Task: estimate the harmonic transition-state theory on r²SCAN+rVV10//rev-vdW-DF2 result for the elementary step Hf(NH)F3* + H* → Hf(NH)F2* + HF* on Hf/N-terminated HfN(100) (remark: the same calculation in rev-vdW-DF2 missed its lab check on barriers; freeing the products takes more than this barrier; a much lower path may exist; no saddle, and the path may rise further; a reactant or product has no intact minimum).
Answer: log10(k_f/s⁻¹) at 200 °C, per site at unit coverages -23.8, log10(k_f/s⁻¹) at 300 °C, per site at unit coverages -17.3 and log10(k_f/s⁻¹) at 400 °C, per site at unit coverages -12.7

Q: What does ωB97X-D3(BJ) give for gaseous RuH(iPr-amd)(CO)2⁻ (doublet, anion of: dicarbonyl(N,N'-diisopropylacetamidinato)hydridoruthenium)?
A: The ZPE is 7.298 eV.

Task: estimate the r2SCAN meta-GGA result for P vacancy near the pseudomorphic In0.5Ga0.5P/GaAs(001) interface (0.7 Å from interface 1 on the In0.5Ga0.5P side, at a site with 3 Ga and 1 In nearest neighbours) (remark: one site in one model; includes a wider rearrangement of the stack; not converged with the cell's size; the same calculation in HSE06 missed its lab check).
Answer: spacing of the (q/q−1) and (q+1/q) charge transition levels, U_eff = ε(q/q−1) − ε(q+1/q), at q = -2 0.02 eV

Q: What does GGA-PBEsol give for a single Pt adatom at a triangular-microfacet step edge (B step) on the (111) face of Al (remark: the same calculation in r2SCAN+rVV10 missed its lab check on metal adatoms; the adatom is metastable, as it's lower once it enters or rearranges the surface)?
A: The energy change on adsorbing a free atom at the step's foot (negative if bound) is -7.925 eV.

Task: estimate the ωB97X-D3(BJ) (ωB97X-V for some structures) result for the gas-phase oxidative addition Ru(cymene) + HF → RuH(cymene)F (cymene: p-cymene).
Answer: singlet TS entropy with respect to the isolated reactants (step 2 of 2, 298 K, 1 bar) -149.6 J/(mol K) and zero-point energy contribution to the transition-state enthalpy relative to the separated reactants (singlet pathway, step 2 of 2) 0.8 kJ mol⁻¹

Q: What does RPBE//r²SCAN+rVV10 give for the reaction Ga* + 3 F* + PEt3(g) → Ga vacancy + GaF3(PEt3)(g) at a top Ga atom (originally bonded to 5 F) on fivefold-coordinated site on GaF3(01-12) (periodic surface cell, 2.01 nm² in area) (remark: not checked against measurements)?
A: The overall reaction energy, normalised to the number of atoms removed is 0.83 eV.

Q: What does ωB97M-V/SMD//B3LYP-D4 give for the second transition state in the aqueous cleavage of the Si-O bond of SiF3-OTi(OH)3 (a cluster model of a silicate of Ti) by acid hydrolysis with H3O⁺ (3 further explicit waters, etchant at 1 mol/L, associative path; at this point: H transfer)?
A: The Wiberg bond index of the Si–O bond to the leaving group is 0.68, the IAO charge on the central Si atom is 2.02 e and the IAO partial charge of the leaving oxygen atom is -0.82 e.

Task: estimate the TASK on r²SCAN geometries result for GaN:Al (P63mc, [Al] = 2.7×10²¹ cm⁻³, 6.25% of Ga sites) (periodic dopants in charge state q = 0, undoped lattice parameters from r2SCAN, w/o SOC) (remark: not checked against measurements).
Answer: impurity potential seen by electrons 1.21 eV from E_C at a crystal momentum transfer of 0.61 Å⁻¹ (rms matrix element × V_cell) 21 eV Å³

Task: estimate the ωB97M-V//r²SCAN+rVV10 result for the reaction O-H* + O-Ti(OEt)3* → (O)2Ti(OEt)2* + EtOH (later ligand exchange; following O-H* + Ti(OEt)4 → O-Ti(OEt)3* + EtOH; the grafted Ti is bonded to one O and one OH of the surface) on hydroxylated anatase TiO2(001), with 4.7 terminal OH per nm² (1.28 nm² cell) (remark: not checked against measurements).
Answer: ΔE_rxn (separated products) 1.00 eV, E_rxn to the isolated products, best site sampled 0.97 eV, E_rxn, adsorbed final state, no desorption 0.37 eV and E_des of the gaseous product 0.63 eV

Task: estimate the HSE06 ΔSCF on r²SCAN geometries result for a P–N defect pair (PSi–NO) in zircon (ZrSiO4) (charge 0, atom: N with 1 P at 1.56 Å and 2 Zr at 2.12 to 2.23 Å, part of the defect) (remark: such values missed their lab check).
Answer: N 1s binding energy minus that of nitrogen substituting for oxygen in charge state -1 1.20 eV

Task: estimate the r2SCAN meta-GGA result for a Zn–N defect pair (ZnIn–NO) in cubic indium sesquioxide (charge +4, C1 symmetry, local vibrational mode: the highest of 4 found about its light atoms) (remark: the defect has a further local mode, which wasn't calculated).
Answer: mode kinetic energy fraction on the defect N 0.54, KE(O)/KE(mode) for O at 1.25 Å from defect N (higher ratio of 2 such atoms) 0.36, mode kinetic energy fraction on O at 1.25 Å from the defect N atom (lower value of 2 such neighbors) 0.10 and tilt of the defect N atom's oscillation direction away from ⟨110⟩ 21 deg

Task: estimate the HISS result for a Si–Nb defect pair (SiHf–NbHf) in monoclinic hafnium dioxide (total spin moment of 0 μB in the +1 charge state and 1 μB in the 0 charge state) (remark: this method missed its lab check).
Answer: donor level (+/0) above E_v 4.46 eV and donor level (+/0) below E_c 2.11 eV